Computed values

bilayer of GaSe-type Ga2SSe (Se-Ga-Ga-S from the bottom) on H-MoTe2 sliding from AbA BaaB to AbA CbbC stacking, stacking listed bottom to top, anions in uppercase, layers strained to a common in-plane lattice constant; optB86b-vdW (remark: not checked against measurements); lattice constant: 3.596 Å; change in the electrostatic potential step (vacuum above minus below): 13.0 mV; switchable 2D polarization (half the magnitude of the change in the vertical dipole per area): 0.058 pC/m